{"compound": "ScHfIrPt", "space_group": "F-43m", "method": "r²SCAN", "Im ε_inter at ħω = 3 eV": 6.0, "Im ε_inter at ħω = 5 eV": 15}
{"compound": "PtIrSe₄", "space_group": "P2/m, No. 10", "method": "r2SCAN+rVV10", "Im ε_inter at ħω = 0.5 eV": 17, "Im ε_inter at ħω = 0.75 eV": 21, "Im ε_inter at ħω = 1 eV": 29, "Im ε_inter at ħω = 1.25 eV": 20, "Im ε_inter at ħω = 1.5 eV": 15, "Im ε_inter at ħω = 2 eV": 16}
{"compound": "La2SbP", "space_group": "R-3m", "method": "r2SCAN+rVV10", "Im ε_inter at ħω = 0.5 eV": 8.8, "Im ε_inter at ħω = 0.75 eV": 12, "Im ε_inter at ħω = 1 eV": 11, "Im ε_inter at ħω = 1.25 eV": 11, "Im ε_inter at ħω = 1.5 eV": 10, "Im ε_inter at ħω = 2 eV": 7.6}
{"compound": "Li₂PtGa₂", "space_group": "R3̄m, No. 166", "method": "r²SCAN", "Im ε_inter at ħω = 0.5 eV": 22, "Im ε_inter at ħω = 0.75 eV": 16, "Im ε_inter at ħω = 1 eV": 11, "Im ε_inter at ħω = 1.25 eV": 17, "Im ε_inter at ħω = 1.5 eV": 15, "Im ε_inter at ħω = 2 eV": 14}
{"compound": "Ca₅Au₂In", "space_group": "I4/mcm, No. 140", "method": "r²SCAN", "Im ε_inter at ħω = 3 eV": 2.5, "Im ε_inter at ħω = 5 eV": 4.7}
{"compound": "FeCo", "space_group": "Cmmm, No. 65", "method": "r²SCAN", "Im ε_inter at ħω = 3 eV": 18, "Im ε_inter at ħω = 5 eV": 5.0}
{"compound": "MgNi₄Ga₈", "space_group": "I4/mmm, No. 139", "method": "r²SCAN", "Im ε_inter at ħω = 0.5 eV": 64, "Im ε_inter at ħω = 0.75 eV": 71, "Im ε_inter at ħω = 1 eV": 48, "Im ε_inter at ħω = 1.25 eV": 35, "Im ε_inter at ħω = 1.5 eV": 29, "Im ε_inter at ħω = 2 eV": 18}
{"compound": "Ga₂SnBi₂", "space_group": "I4/mmm, No. 139", "method": "r2SCAN+rVV10", "Im ε_inter at ħω = 3 eV": 13, "Im ε_inter at ħω = 5 eV": 2.7}
{"compound": "CaYMg14", "space_group": "P-6m2", "method": "r²SCAN", "Im ε_inter at ħω = 0.5 eV": 213, "Im ε_inter at ħω = 0.75 eV": 86, "Im ε_inter at ħω = 1 eV": 49, "Im ε_inter at ħω = 1.25 eV": 39, "Im ε_inter at ħω = 1.5 eV": 26, "Im ε_inter at ħω = 2 eV": 9.7}
{"compound": "Y₃CoGe₇", "space_group": "Amm2, No. 38", "method": "r²SCAN", "Im ε_inter at ħω = 0.5 eV": 81, "Im ε_inter at ħω = 0.75 eV": 50, "Im ε_inter at ħω = 1 eV": 39, "Im ε_inter at ħω = 1.25 eV": 34, "Im ε_inter at ħω = 1.5 eV": 30, "Im ε_inter at ħω = 2 eV": 26}
{"compound": "Mg₆GaSi", "space_group": "Amm2, No. 38", "method": "r²SCAN", "Im ε_inter at ħω = 3 eV": 11, "Im ε_inter at ħω = 5 eV": 2.1}
{"compound": "Ca2ZnGa2", "space_group": "C2/m", "method": "r²SCAN", "Im ε_inter at ħω = 0.5 eV": 47, "Im ε_inter at ħω = 0.75 eV": 29, "Im ε_inter at ħω = 1 eV": 22, "Im ε_inter at ħω = 1.25 eV": 23, "Im ε_inter at ħω = 1.5 eV": 23, "Im ε_inter at ħω = 2 eV": 17}
{"compound": "TaVFe₄", "space_group": "F4̄3m, No. 216", "method": "r²SCAN", "Im ε_inter at ħω = 3 eV": 17, "Im ε_inter at ħω = 5 eV": 9.8}
{"compound": "ScCuAu", "space_group": "I4mm, No. 107", "method": "r²SCAN", "Im ε_inter at ħω = 0.5 eV": 9.3, "Im ε_inter at ħω = 0.75 eV": 7.9, "Im ε_inter at ħω = 1 eV": 8.2, "Im ε_inter at ħω = 1.25 eV": 14, "Im ε_inter at ħω = 1.5 eV": 20, "Im ε_inter at ħω = 2 eV": 15}
{"compound": "Rh3Al4", "space_group": "R-3m", "method": "r²SCAN", "Im ε_inter at ħω = 3 eV": 6.9, "Im ε_inter at ħω = 5 eV": 7.7}
{"compound": "MgPdAl", "space_group": "Pbcm", "method": "r²SCAN", "Im ε_inter at ħω = 0.5 eV": 81, "Im ε_inter at ħω = 0.75 eV": 61, "Im ε_inter at ħω = 1 eV": 46, "Im ε_inter at ħω = 1.25 eV": 28, "Im ε_inter at ħω = 1.5 eV": 22, "Im ε_inter at ħω = 2 eV": 16}